Simulation summary

We ran DFT-LDA on sliding parallel WSi2N4 bilayer, from AbBcBbA BcCaCcB to AbBcBbA CaAbAaC stacking (ε_biaxial = -4%, registry given bottom first, anions in caps) (remark: not checked against measurements) and found that its EDW (shear wall, FK model) is 1.296 eV/nm, its γDW (tensile, Frenkel-Kontorova) is 2.262 eV/nm and its tensile soliton width (Frenkel-Kontorova model) is 17.00 nm.
We ran DFT-LDA on a WSSe/WSSe bilayer whose lower layer has its S side up and upper layer its S side down (Se-W-S then S-W-Se from the bottom), sliding from AbA BcB to AbA CaC (ε_biaxial = -2%, registry given bottom first, anions in caps) (remark: not checked against measurements) and found that its EDW (shear wall, FK model) is 1.170 eV/nm, its γDW (tensile, Frenkel-Kontorova) is 1.829 eV/nm and its tensile soliton width (Frenkel-Kontorova model) is 6.40 nm.
We ran DFT-LDA on a parallel GaS bilayer along the AbbA BccB → AbbA CaaC sliding path (ε_biaxial = -4%, registry given bottom first, anions in caps) (remark: not checked against measurements) and found that its EDW (shear wall, FK model) is 0.681 eV/nm, its γDW (tensile, Frenkel-Kontorova) is 1.153 eV/nm and its tensile soliton width (Frenkel-Kontorova model) is 8.43 nm.
When sliding parallel MoSi2N4 bilayer, from AbBcBbA BcCaCcB to AbBcBbA CaAbAaC stacking (under 2 GPa of vertical compressive stress, atomic planes lettered upward, capitals mark anions) is calculated with rev-vdW-DF2 (remark: not checked against measurements), the EDW (shear wall, FK model) is 1.920 eV/nm, the γDW (tensile, Frenkel-Kontorova) is 3.217 eV/nm and the tensile soliton width (Frenkel-Kontorova model) is 9.67 nm.
We ran rev-vdW-DF2 on a bilayer of H-MoSeTe (Te-Mo-Se from the bottom) on H-MoSeTe (Se-Mo-Te from the bottom) sliding from AbA BcB to AbA CaC stacking (stacking listed bottom to top, anions in uppercase) (remark: not checked against measurements; sensitive to the choice of valence shells) and found that its EDW (shear wall, FK model) is 0.869 eV/nm, its γDW (tensile, Frenkel-Kontorova) is 1.383 eV/nm and its tensile soliton width (Frenkel-Kontorova model) is 5.92 nm.
When an antiparallel bilayer of Sb2Te3 sliding from AbCaB CbAcB to AbCaB AcBaC stacking (stacking listed bottom to top, anions in uppercase) is calculated with DFT-LDA (remark: not checked against measurements), the EDW (shear wall, FK model) is 1.060 eV/nm, the γDW (tensile, Frenkel-Kontorova) is 1.747 eV/nm and the tensile soliton width (Frenkel-Kontorova model) is 4.61 nm.
We ran rev-vdW-DF2 on a MgCl2 bilayer with antiparallel layers shifting laterally from AbC AcB to AbC BaC stacking order (stacking listed bottom to top, anions in uppercase) (remark: not checked against measurements) and found that its EDW (shear wall, FK model) is 0.399 eV/nm, its γDW (tensile, Frenkel-Kontorova) is 0.644 eV/nm and its tensile soliton width (Frenkel-Kontorova model) is 5.89 nm.
When the AbBcA BaCcB to AbBcA CbAaC sliding transition in a bilayer of α-In2Se3-type In2Te3 with the fourfold sides outward (stacking listed bottom to top, anions in uppercase) is calculated with DFT-LDA (remark: not checked against measurements; a layer's own planes slip at some shifts, so it may keep its form only by symmetry), the EDW (shear wall, FK model) is 0.736 eV/nm, the γDW (tensile, Frenkel-Kontorova) is 1.385 eV/nm and the tensile soliton width (Frenkel-Kontorova model) is 4.79 nm.